When the Zr(0001)/w-Zn0.67Mg0.33O(0001)/Zr(0001) junction in short circuit (8 cation monolayers, zigzag-chain minority-cation order, hcp Zr epitaxially strained to the film, single-domain state) is calculated with r2SCAN+rVV10 (remark: not checked against measurements), the algebraically smaller principal strain of the electrode made commensurate with the film (compression negative) is 0.1 % and the major principal strain imposed on the electrode to fit the film (positive in tension) is 0.1 %.